Zn on In's site in zinc-blende InAs in F-43m (charge -1) was studied in HSE06 (remark: its small supercell probably lowers the symmetry), where its Zn–As interatomic distance (4 closest As neighbours) equals 2.51 Å and its Zn–As bond-stretching force constant (4 nearest As neighbours) equals 3.6 eV/Å².